Calculated properties

Crystal & Space group & Functional & Total magnetic moment per atom [Bohr magnetons per atom] \\
\hline
strontium manganese silicide (SrMnSi) & P4/nmm, tetragonal & LDA & 0.62 \\